Computed values

formula, space group, system, functional, remark, result
CaAlSi, I41md, "(110) surface, 13.4 Å film", r2SCAN meta-GGA, -, E_surf 0.9 J/m2
trigonal Pd₂Ag₇, "P3̄1m, #162", -, SG4, doubtful, N(E) within ~0.4 eV of E_F 0.362 states/eV per atom
orthorhombic YIrSn, "Pnma, #62", "(001) facet, 11.9 Å slab", GGA-PBEsol, -, E_surf 1.5 J/m2
WMoGe2, -, "(11-20) film, about 10 Å thick, with As for the outermost Ge", GGA-PBEsol, -, work function φ 4.4 eV